Crystal; Space group; Theory; ΔH_f [eV per atom]
orthorhombic Cs₂YbI₂Br₂; Cmmm; r2SCAN+rVV10; -1.92